DFT results

compound	space group	system	theory	remark	maximum atomic displacement in the host lattice [angstrom]
SrIrCoO6	P312	neutral O interstitial, 27-atom cell	r2SCAN	-	0.739
RuNb3	Fm-3m	neutral hydrogen interstitial, 32-atom cell	r2SCAN	-	0.101
Co4YNaO8	F-43m	neutral cobalt vacancy defect, 28-atom cell	PBEsol	doubtful: a reported test of magnetic order or of stability may not show what is said of it	1.165
GeSiC	Cm	neutral silicon vacancy defect (next to 2 C), 36-atom cell	r2SCAN	-	0.387
In2RhY6	P-62m	neutral indium-on-yttrium antisite (14-fold site), 27-atom cell	r2SCAN	-	0.313
Ti4N	Cmmm	neutral interstitial nitrogen, 30-atom cell	r2SCAN	-	0.058
Sn5Se4	P21/c	neutral interstitial selenium, 36-atom cell	PBEsol	-	0.746
WCr3	P4/mmm	neutral B interstitial, 32-atom cell	r2SCAN	doubtful	0.392
Zn6S2SeTe3	Cm	neutral oxygen interstitial, 36-atom cell	r2SCAN	doubtful: a label or description may not fit the structure that was computed	0.726
SrAg2S2	I41/amd	neutral Ag vacancy, 30-atom cell	r2SCAN	-	1.068
Sn3Ta2Se10	P-3m1	neutral lithium interstitial, 45-atom cell	r2SCAN+D3(BJ)	-	0.147
Zn2CaNa2O4	C2/m	neutral lithium interstitial, 27-atom cell	r2SCAN	-	0.543
thallium aluminum molybdate	P-3m1	neutral interstitial thallium, 36-atom cell	r2SCAN	-	0.100
SnSi6	C2/m	neutral interstitial silicon, 42-atom cell	r2SCAN	-	1.380
Zn2ZrSc	P4/mmm	neutral scandium-on-zinc antisite, 32-atom cell	r2SCAN	-	0.150
Sr2CdO3	Immm	neutral Cu interstitial, 30-atom cell	r2SCAN	-	0.700